* Na4Sn2Ge3O12 (space group R-3c): r2SCAN meta-GGA formation energy per atom -1.9 eV atom⁻¹
* Zn2(NH2)F3 (space group Pmn21): r2SCAN meta-GGA formation energy per atom -1.6 eV atom⁻¹